crystal	space group	case	method	remark	result
Sr2Cu(BO3)2	P21/c	(001) surface, ending in 2 O over SrB, from the bulk band edges	r2SCAN	-	electron affinity χ 3.18 eV
Ba2Ga6O11	Pnnm	Ba vacancy, site 4g at 0.03 0.15 0	r2SCAN with HSE06 band edges	further charges may be stable	double acceptor level (-/2-) above E_v 1.31 eV; double acceptor level (-/2-) below E_c 3.23 eV
wurtzite AlN	P63mc	Ga on Al's site next to a vacancy of Al	HSE06	Ga_Al–v_Al can rearrange into a lower defect	M_tot (q = 0) 3 μ_B; M_tot (q = -1) 2 μ_B; M_tot (q = -2) 1 μ_B; M_tot (q = -3) 0 μ_B
columbite-type zinc metavanadate(010)	-	2 O termination above 4 O	r2SCAN	-	γ_surf 0.52 J/m2
Heusler Ir2MnGa(111)	-	a half-occupied layer of Ga termination above Ir	r2SCAN	-	work function Φ 4.87 eV
MgCdSe2	P-4m2	V on Mg's site, in the growth that favours it most	r2SCAN+rVV10 with HSE06 band edges	-	formation energy (E_F = E_g/2) 0.71 eV
Y2(CN2)3	R-3c	Zr on Y's site	r2SCAN with HSE06 band edges	-	donor level (+/0) above E_v 3.86 eV; donor level (+/0) below E_c 1.36 eV; acceptor level (0/-) above E_v 4.15 eV; acceptor level (0/-) below E_c 1.08 eV; double acceptor level (-/2-) above E_v 4.71 eV; double acceptor level (-/2-) below E_c 0.51 eV
Mn4As3(20-1)	C2/m, no. 12	a half-occupied layer of Mn termination above MnAs	r2SCAN	-	work function Φ 4.14 eV
Ba2MgPd2	R-3m, no. 166	-	r2SCAN+rVV10	-	work function of the layer 2.48 eV; single-layer thickness (outermost atoms, center to center) 5.12 angstrom; lattice strain on going from bulk to free-standing monolayer 0.8 %; d_interlayer (bulk) 9.87 angstrom; shortest interlayer contact 4.63 angstrom
BaSnF6 (barium hexafluorostannate)	R-3, no. 148	-	r2SCAN	-	cell volume per atom 14.6 Å3/atom
Ba2Ge	Pnma	(010) surface, ending in Ba2Ge over Ba2Ge	r2SCAN	-	perpendicular relaxation of the outermost germanium atoms away from the slab's central plane -0.30 angstrom
Ag2InGaTe4	I-4	(001) surface, ending in half a plane of Te over AgIn, from the bulk band edges	HSE06	-	ionization potential 4.90 eV
EuNiGe2(110)	Cmcm, no. 63	Eu termination above Ge	r2SCAN	-	work function Φ 2.99 eV
LaAsO(100)	P2_1/m, no. 11	La termination above O	r2SCAN	-	γ_surf 0.71 J/m2
rhombohedral nickel carbide	-	neutral V_{C} defect, C-rich	r2SCAN	-	formation energy 0.12 eV
Tb2Ni2In(110)	Cmmm, no. 65	a half-occupied layer of In termination above Ni	r2SCAN	-	perpendicular relaxation of the outermost indium atoms away from the slab's central plane -0.08 angstrom